Compound  Case  Theory  Remark  Reaction energy per additional molecule as coverage goes from 3.45 to 5.17 nm⁻² (negative if favourable) [eV]
bare anatase TiO2(101)  ordered monolayer of the phosphonic acid C11H23O3P (R-PO(OH)2 → RPO3H* + H*, R = undec-10-enyl, H* on a surface anion)  optB88-vdW on rev-vdW-DF2 geometries  not checked against measurements; a small difference, which magnifies errors; at one density or more, protons moved, so the layer isn't quite the equation's product  -2.6